At the r²SCAN on r²SCAN+rVV10 geometries level, an F atom (in F6W; bonded to W, and to Zn of the surface; one of 3 alike) of reacted WF6 (split into F5W (on O and Zn) and F (on Zn)) on fluorinated ZnO(10-10) surface of wurtzite, 11.9 F per nm² (coverage 0.75 × 10¹⁴ cm⁻²) (remark: the surface is metastable, as it has a lower form; other products may be lower) shows a Bader charge of F (ground state) of -0.69 e, a Bader charge of F (with the core hole, counting its charge) of -0.01 e, an adsorbate's gain of Bader electrons with the core hole (which overstates the charge transfer) of 0.22 and a range of the initial-state F 1s shifts over the like atoms (highest less lowest) of 0.51 eV.

According to r²SCAN on r²SCAN+rVV10 geometries, an F atom (bonded to 2 Hf of the surface) of reacted NF3 (split into F2N (on N) and F (on Hf)) on aminated m-HfO2(001) with 3.8 bridging NH2/nm² and 3.8 bridging OH/nm² (coverage 0.95 × 10¹⁴ cm⁻²) (remark: the surface is metastable, as it has a lower form; other products may be lower) has a Bader charge of F (ground state) of -0.76 e, a Bader charge of F (with the core hole, counting its charge) of -0.01 e and an adsorbate's gain of Bader electrons with the core hole (which overstates the charge transfer) of 0.21.